Crystal  Space group  Functional  per-atom curium 6d orbital population (occupied states)  Mean energy of filled Cm 6d states referenced to the top of the valence band [eV]  per-atom curium 5f orbital population (occupied states)  Mean energy of filled Cm 5f states referenced to the top of the valence band [eV]  O 2p orbital occupancy per atom  Band center ε_2p − E_VBM of occupied O states [eV]
CmOBr  P4/nmm  r2SCAN+rVV10  1.2  -3.02  7.1  -1.13  4.8  -2.66